Computed values

Q: What does r2SCAN on HSE06 geometries give for the Nb-H pair (Nb_Hf–Hᵢ) in monoclinic HfO₂ in P2₁/c, monoclinic (charge -1, spin 1/2, about C1 symmetry, nucleus: O with 2 Hf at 2.01 to 2.09 Å, 1 Nb at 2.10 Å and 1 H at 2.13 Å, 2.1 Å from the atom with the most spin) (remark: in a test radical the isotropic part was over 25% off the all-electron value)?
A: The a_iso(¹⁷O) is -1.51 MHz and the A_dip(¹⁷O) (A∥ = A_iso + 2A_dip) is -3.85 MHz.